Simulation summary

Nd₂GeSe (P4/mmm, No. 123) | isotropic Eliashberg theory in r2SCAN | isotropic Eliashberg T_c (r2SCAN) 0.0 K
Ti₂V₂C₃ (Cmmm, No. 65) | isotropic Eliashberg theory in r2SCAN | isotropic Eliashberg T_c (r2SCAN) 0.0 K
Ra₆IrPt (R3, No. 146) | isotropic Eliashberg theory in r2SCAN | isotropic Eliashberg T_c (r2SCAN) 0.0 K
ordered Hf₀.₅Ti₀.₅Pt₃ (P6₃/mmc, No. 194) | isotropic Eliashberg theory in r2SCAN | isotropic Eliashberg T_c (r2SCAN) 0.0 K
MoRe (P4₂/mmc, No. 131) | isotropic Eliashberg theory in r2SCAN | isotropic Eliashberg T_c (r2SCAN) 16.9 K [experiment: MoRe (phase not stated): superconducting temperature 7.8 K]
Cr₃BeSiB₄ (Imm2, No. 44) | isotropic Eliashberg theory in r2SCAN | isotropic Eliashberg T_c (r2SCAN) 0.7 K
LiScTiB6 (P6mm) | isotropic Eliashberg theory in r2SCAN | isotropic Eliashberg T_c (r2SCAN) 4.0 K
Co₃NiSi₄ (R3, No. 146) | isotropic Eliashberg theory in r2SCAN | isotropic Eliashberg T_c (r2SCAN) 0.0 K
CrB-type ScSi (Cmcm) | isotropic Eliashberg theory in r2SCAN | isotropic Eliashberg T_c (r2SCAN) 0.0 K